Computed values

amorphous InGaZnO4, In atom (bonded to 5 O at 2.06 to 2.20 Å), defect-free quenched configuration #5 by LAK on r2SCAN geometries (remark: such values missed their lab check, which had only other elements; a learned potential made the glass; the sign means little, as η is near 1) → quadrupole coupling C_Q of ¹¹⁵In -75 MHz